Calculated properties

Q: What does DFT-PBEsol give for wurtzite GaN co-doped with Ca (16.7% of cation sites) and Zr (16.7% of cation sites) ((0001) film at -2% biaxial strain, one quasi-random Ga32Ca8Zr8N48 cell, single domain) (remark: the same calculation in r2SCAN+rVV10 missed its lab check)?
A: The d33,f (clamped film, out-of-plane) is 3.63 pm/V.

Task: estimate the DFT (LDA) result for polar orthorhombic Hf0.5Zr0.5O2 (space group 29) with a cation-site Ti fraction of 12.5% ((111) film at +2% biaxial strain, one quasi-random Hf14Zr14Ti4O64 cell, single domain, axis 1 the long one and 3 along the polarization as counted from fluorite) (remark: not checked against measurements).
Answer: d33,f (clamped film, out-of-plane) -1.77 pm/V